Pd4Ba5As4 in Immm; r2SCAN; energy above the convex hull of competing phases: 2 meV atom⁻¹; DOS at the Fermi level: 0.24 per eV per atom